| Formula | Symmetry | Case | Theory | Remark | Direction-averaged hole mass mh (harmonic mean) [m_e] |
|---|---|---|---|---|---|
| InTeI | P21/c, #14 | cell parameters taken from AuTeI | GLLB-SC | - | 0.525 |
| SrSeO4 | F-43m, #216 | - | PBEsol | doubtful | 1.828 |